- aqueous cleavage of the Si-Cl bond of Si(OSiH3)3-Cl (a cluster model of SiO2 with leftover Cl) by water, in neat water with 3 additional explicit waters, direct route without adduct formation: ωB97M-V/C-PCM//B3LYP-D4 (remark: this method missed its lab check) Gibbs free energy of association of the separated reactants into the reactant complex at 25 °C 31.5 kJ/mol, Gibbs energy at 25 °C of the activated complex (formation of Si–O, rupture of Si–Cl, 2 hydrogen transfers) taking the separated reactants as zero 47.7 kJ/mol, product-complex free energy at 25 °C, referenced to the free reactants -6.9 kJ/mol
- cleavage by aqueous HF of the Ge–N bond in a Ge(OH)3-NH2 cluster modeling the oxidized surface of germanium nitride, explicit solvation by 3 further H2O, 1 mol dm⁻³ etchant, by an associative mechanism: LC-ωPBE-D3(BJ)/SMD//B3LYP-D4 (remark: this method missed its lab check) Gibbs free energy of association of the separated reactants into the reactant complex at 25 °C 0.5 kJ/mol, Gibbs free energy change at 25 °C from the separated reactants to transition state 1 (Ge-F bond-forming step) 14.1 kJ/mol, Gibbs energy of the addition intermediate at 25 °C measured from the isolated reactants -38.7 kJ/mol, product-complex free energy at 25 °C, referenced to the free reactants -41.2 kJ/mol